According to DFT-PBEsol, SnCO4 (Cc, #9) ((001) in-plane biaxial strain of +2%) has an energy relative to the unstrained cell of 2.531 meV/atom and a mean in-plane stress, positive in tension of 2.041 GPa.

According to DFT-PBE, Ba2SnTiO6 (P4/mmm, #123) has a volume of 13.9 Å³ per atom.